DFT results

HSE06 on r2SCAN geometries gives an O atom (bonded to 1 In, 1 Ga and 2 Zn at 1.85 to 2.38 Å) in amorphous indium gallium zinc oxide with an atomic ratio of In:Ga:Zn = 2:1:3 (quenched, defect-free, sample ID 2) (remark: such values missed their lab check; a learned potential made the glass; the sign means little, as η is near 1) a C_Q(¹⁷O) of 3.45 MHz. RPBE at r2SCAN's lattice gives C on Al's site next to interstitial O in α-Al2O3 [R-3c] (charge +1, C1 symmetry, local vibrational mode: the 3rd highest of 4) (remark: its lab check passed, but had no case like this) a ν_harm of 1008 cm^-1. B2GP-PLYP-D3(BJ)//ωB97X-D3(BJ) predicts that the dissociative attachment process e + BOBr → O + BBr⁻ in the gas phase (remark: not checked against measurements) has a reaction threshold energy from thermochemistry at 0 K of 8.18 eV. ωB97X-D3(BJ) predicts that the transition state of the gas-phase ligand exchange Rh(CH2CHCH2)3 + BH3 → RhH(CH2CHCH2)2 + BH2CH2CHCH2 (singlet path, step 1 of 2) has a modulus of the imaginary frequency ω‡ of 141 cm^-1, an additional inter-reactant Rh–B bond distance of 2.77 Å, a Mayer bond order of the additional Rh–B bond between the two reactants of 0.14 and a sum of Hirshfeld atomic charges Σq over the fragment from reactant 1 of 0.39 e.